Simulation summary

Compound & Space group & Case & Theory & Result \\
\hline
orthorhombic ScIn₃AlN₅ & Imm2 & - & MACE-MPA-0 (machine-learned potential) & volume 14.5 Å³/atom \\
tetragonal Cs₂AlHF₄ & P4/mmm & - & SevenNet-l3i5 (machine-learned potential) & elastic constant C44 12.37 GPa; highest zone-centre vibration of the computed cell 1053 cm⁻¹; energy of mixing from Cs2AlF5 and Cs2AlH5 in the P4/mmm structure 13.28 meV/atom; Poisson's ratio (Hill average) 0.249; longitudinal speed of sound in a polycrystal 3.370 km/s; transverse speed of sound in a polycrystal 1.949 km/s \\
Te4O4SeS3 & Cm & - & HSE06+D3 & calculated band gap 2.34 eV \\
cubic Zr₄N & Pm-3m & O atom occupying a N lattice site, 1-in-8 replacement & DFT (PBEsol) & density of states within about 0.4 eV of the Fermi level 0.837 states/eV per atom \\